| Compound | System | Functional | Remark | Result |
|---|---|---|---|---|
| reaction Ru(dmpd)2* → Ru(dmpd)* + dmpd* on Ru(0001) | dmpd: 2,4-dimethylpentadienyl | optB88-vdW//rev-vdW-DF2 | the same calculation in rev-vdW-DF2 missed its lab check; the path may rise further; only an estimate, as no saddle converged | reaction barrier measured from the adsorbed reactant 0.31 eV; TS energy vs. gas-phase reactant -1.10 eV |
| reaction Al(iPr-amd)(CH3)* → Al(iPr-amd)* + CH3* on Co(0001) | iPr-amd: N,N'-diisopropylacetamidinate | r²SCAN+rVV10//rev-vdW-DF2 | the same calculation in rev-vdW-DF2 missed its lab check; its magnetic state may differ from rev-vdW-DF2's | reaction barrier measured from the adsorbed reactant 1.53 eV |